Computed values

Crystal  Space group  System  Functional  Result
Mn2AlSb  -  (100) film, about 10 Å thick (on the ordered crystal's own axes), with Bi for the outermost Sb  r2SCAN  near-Fermi-level density of states (DOS, window half-width ≈ 0.2 eV) 0.620 states/eV per atom; spin polarization near E_F -36.72 %; highest spin magnetic moment among all atomic sites 3.729 μ_B
S4 Sn1 Ti1  C2/m, monoclinic  -  PBE+D3(BJ)  average layer-to-layer distance 5.585 Å
B2 rhodium aluminide(110) surface  Pm-3m, cubic  6.4 Å thick film  PBE  specific surface energy 1.81 J/m^2
Au1 I3 Rb1(100) surface  C2/m, monoclinic  11.7 Å thick film  SCAN  ionisation energy 5.29 eV